Compound  Space group  Functional  Remark  Result  experiment
thulium orthoferrite (TmFeO3)  Pnma, no. 62  HSE06  -  calculated density 8.30 g cm⁻³; E_hull (compound itself excluded from the hull) 10 meV per atom  density 8.15 g/cm³ (orthorhombic perovskite)
Nb3GaC  Cmcm, no. 63  r2SCAN  -  E_form -0.58 eV atom⁻¹  -
Li4GaF7  F-43m, no. 216  G0W0@r2SCAN  -  calculated difference between the direct and fundamental G0W0 band gaps without excitonic effects 0.00 eV  -
Mg2In2S5  P3m1  r2SCAN+rVV10  -  net spin moment 0.00 Bohr magnetons per atom  -
Nd3SbTe2  Immm, no. 71  r2SCAN+rVV10  -  V/N 31.9 Å^3/atom  -
Ag2SiP2  I-42d, no. 122  DD-RSH-CAM with spin-orbit coupling  -  calculated bandgap difference (lowest direct − fundamental, DD-RSH-CAM) 0.31 eV  -
Ac2ZnIn  Fm-3m, no. 225  r2SCAN  -  calculated density 8.05 g cm⁻³; E_hull (compound itself excluded from the hull) 39 meV per atom; cohesive energy per atom 3.13 eV atom⁻¹; density of states at the Fermi level 0.91 per eV per atom  -
BWO (Bi2WO6)  C2/m, no. 12  r2SCAN+rVV10, without spin-orbit coupling, averaged at 300 K, over all directions  -  mean hole effective mass mh* 2.84 m_0  -
GdBN2  R-3c, no. 167  r2SCAN  -  elongation of the Wulff polyhedron 1; Wulff shape flatness 1.48; surface area fraction of the dominant form on the equilibrium crystal shape 28 %; mean specific surface energy of the Wulff polyhedron 1.70 J/m2; 5 nm particle formation energy -1.433 eV atom⁻¹; sphericity Ψ of the equilibrium particle shape 0.94  -
SrCaLaBiO6  Pc, no. 7  HSE06  -  calculated VBM–CBM gap 4.00 eV  -
La3Tl  Pm-3m, no. 221  r2SCAN  the magnetic order is undecided  highest magnetic moment on any atom 0.23 μ_B; net magnetization 0.09 T; magnitude of the spin polarization at the Fermi level 17 %; FM stabilisation energy against the most favourable competing order 3 meV per magnetic atom  -
TlNb12Te16  Cm, no. 8  r2SCAN+rVV10  -  net spin moment 0.00 Bohr magnetons per atom  -